Computed values

According to PBEsol at r2SCAN's lattice, an interstitial Li atom adjacent to a B dopant on a Si site in low quartz (silica) (charge 0, C1 but nearly C2 symmetry, local vibrational mode: the highest of 4, mostly of atoms other than the defect's B, in a phonon gap) (remark: its lab check passed, but had no case like this) has a vibrational frequency in the harmonic approximation of 1014 cm⁻¹.
According to r2SCAN+rVV10, the band of the Mo-Cl stretch of Cl bonded to Mo (mixed with the motion of the slab's own bonds; one mode per cell) at the reacting site after the step MoO2Cl2 → MoO2Cl* + Cl* on bare Si(100), with buckled dimers (p(2×2)) (1.2 nm² cell) (remark: the product may have lower forms; less sure, as it couples to atoms that were held) has a vibrational frequency in the harmonic approximation of 388 cm⁻¹.
At the RPBE at r2SCAN's lattice level, F on O's site next to interstitial H in monoclinic HfO2 in P21/c (charge -2, at a 4-fold site of O, C1 symmetry, local vibrational mode: the 2nd highest of 3) shows a vibrational frequency in the harmonic approximation of 1401 cm⁻¹.
At the r2SCAN+rVV10 level, the band of the antisymmetric Si-N stretch of N bonded to Hf and two Si (one mode per cell) at the reacting site before the step N-HfCl3* + NH3 → N-HfCl2(NH2)* + HCl (earlier: HfCl4 binds at N-H and loses Cl as HCl) on (0001) face of beta-Si$_3$N$_4$ carrying 6.0 NH$_2$ sites and 6.0 NH sites per nm² (cell area 1.5 nm²) (remark: such values missed their lab check in r2SCAN+rVV10) shows a vibrational frequency in the harmonic approximation of 1045 cm⁻¹ and a harmonic wavenumber with deuterium substituted for hydrogen of 1046 cm⁻¹.
At the RPBE at r2SCAN's lattice level, an interstitial F atom adjacent to Si on the C site in 4H-silicon carbide (4H polytype, charge +1, Cs symmetry, local vibrational mode: the 2nd highest of 2, in a phonon gap) (remark: its lab check passed, but had no case like this) shows a vibrational frequency in the harmonic approximation of 665 cm⁻¹.
According to r2SCAN+rVV10, a gain peak (mostly the symmetric C-H stretch of CH3 bonded to N) in the infrared difference spectrum (after less before, reacting groups only, field normal to the surface, 20 cm-1 line width) of the step O-H* + SiMe2(NMe2)2 → O-SiMe2(NMe2)* + HNMe2 on hydroxyl-covered (0001) face of alpha-Al$_2$O$_3$ with 15.3 bridged OH groups/nm² (cell area 1.4 nm²) (remark: such values missed their lab check in r2SCAN+rVV10; the product may have lower forms) has a vibrational frequency in the harmonic approximation of 2945 cm⁻¹.